Calculated properties

## KCs₃BrICl₂ (space group P4/mmm, No. 123), under +3% shear between [001] and [100]
HSE06@PBE results
calculated direct band gap: 5.118 eV

## AlVAs₂I₂ (space group Cm, No. 8)
PBE+D3(BJ) results
minimum first-shell coordination distance d_min of As: 2.434 angstrom
largest As–ligand distance in the first coordination shell: 2.613 angstrom